Calculated properties

When ordered ZrSn$_{0.5}$Ge$_{0.5}$O$_{4}$ in I$\bar{4}$2m, no. 121 is calculated with MACE-MPA-0+D3(BJ) (machine-learned potential) (remark: doubtful: the cell and its end members may not have kept one structure), the energy relative to the composition-weighted average of Zr$_{3}$GeO$_{8}$ and Sn$_{3}$GeO$_{8}$ in their I$\bar{4}$2m forms is 17.58 meV atom⁻¹.
We ran r2SCAN on ZrSn$_{2}$GeO$_{8}$ in I$\bar{4}$, no. 82 (remark: doubtful: it includes the strain energy of another functional's geometry) and found that its energy relative to the composition-weighted average of Zr$_{3}$GeO$_{8}$ and Sn$_{3}$GeO$_{8}$ in their I$\bar{4}$2m forms is 6.853 meV atom⁻¹.